DFT results

* AlB2-type YbSi₂(10-11)/orthorhombic InS(100) junction: r2SCAN+rVV10 closest atomic contact across the interface 2.17 Å, interface dipole barrier -1.09 eV
* cubic YbHg(110)/cubic ZnS(110) junction: r2SCAN+rVV10 closest atomic contact across the interface 2.78 Å, interface dipole barrier -1.39 eV
* face-centered cubic Al(111)/orthorhombic perovskite CaMnO₃(100) junction: r2SCAN+rVV10 closest atomic contact across the interface 1.75 Å, interface dipole barrier -1.05 eV
* hexagonal NbN(10-10)/cubic PbTe(100) junction: r2SCAN+rVV10 closest atomic contact across the interface 2.79 Å, interface dipole barrier 0.773 eV
* Pmmn Ag3Sn(100) on F-43m YPtSb(110): r2SCAN+rVV10 closest atomic contact across the interface 2.78 Å, interface dipole barrier 0.863 eV
* 3C-Ag(100)/hexagonal Ba₄Ta₂O₉(0001) junction: r2SCAN+rVV10 closest atomic contact across the interface 3.23 Å, interface dipole barrier 0.874 eV
* tetragonal MoSi₂(001)/wurtzite-stannite Cu₂CdSiSe₄(010) junction: r2SCAN+rVV10 closest atomic contact across the interface 2.25 Å, interface dipole barrier 0.246 eV
* tetragonal ZrH₂(112)/orthorhombic GeAsSe(001) junction, lattice match 2: r2SCAN+rVV10 closest atomic contact across the interface 2.40 Å, interface dipole barrier -1.74 eV
* R-3m HgIn(01-12) on F-43m AlSb(110): r2SCAN+rVV10 closest atomic contact across the interface 2.75 Å, interface dipole barrier -0.529 eV
* trigonal TiTe₂(0001)/NaCl-type KI(100) junction: r2SCAN+rVV10 closest atomic contact across the interface 3.76 Å, interface dipole barrier 0.251 eV
* body-centered cubic W(110)/chalcopyrite AgGaTe₂(101) junction, lattice match 2: r2SCAN+rVV10 closest atomic contact across the interface 2.56 Å, interface dipole barrier 0.0252 eV
* α-Tl(0001)/cubic TiCoSb(100) junction: r2SCAN+rVV10 closest atomic contact across the interface 2.57 Å, interface dipole barrier -0.0619 eV
* 413 MAX phase AlTi₄N₃(0001)/tetragonal ThOTe(001) junction, lattice match 2: r2SCAN+rVV10 closest atomic contact across the interface 2.61 Å, interface dipole barrier 0.248 eV
* tetragonal FePt(101)/monoclinic La₂SiO₅(010) junction: r2SCAN+rVV10 closest atomic contact across the interface 1.94 Å, interface dipole barrier 1.52 eV
* face-centered cubic Au(100)/B1 MgO(100) junction: r2SCAN+rVV10 closest atomic contact across the interface 2.62 Å, interface dipole barrier 1.70 eV
* hexagonal WC(11-20)/α-CaF₂(111) junction: r2SCAN+rVV10 closest atomic contact across the interface 2.18 Å, interface dipole barrier 1.72 eV
* face-centered cubic Al(111)/monoclinic AlNbO₄(110) junction: r2SCAN+rVV10 closest atomic contact across the interface 1.83 Å, interface dipole barrier 0.156 eV
* high-temperature hexagonal BaAl₂O₄(0001)/cubic Si(111) junction: r2SCAN+rVV10 closest atomic contact across the interface 1.72 Å
* cubic LaTe(100)/cubic CeO₂(111) junction: r2SCAN+rVV10 closest atomic contact across the interface 2.19 Å, interface dipole barrier -1.67 eV
* orthorhombic BiTi₈O₇(010)/hexagonal Si₃N₄(10-10) junction: r2SCAN+rVV10 closest atomic contact across the interface 2.05 Å, interface dipole barrier -2.49 eV
* P4/mmm NbRu(110) on P-3m1 SrMg2As2(10-11): r2SCAN+rVV10 closest atomic contact across the interface 2.54 Å, interface dipole barrier 1.80 eV
* hexagonal Mg(0001)/α-GaF₃(0001) junction, lattice match 2: r2SCAN+rVV10 closest atomic contact across the interface 1.91 Å
* Cmcm NiB(110) on P63/mmc K3Sb(0001), fit 3: r2SCAN+rVV10 closest atomic contact across the interface 2.48 Å, interface dipole barrier 2.93 eV
* cubic Si(111)/trigonal La₂O₃(0001) junction: r2SCAN+rVV10 closest atomic contact across the interface 1.71 Å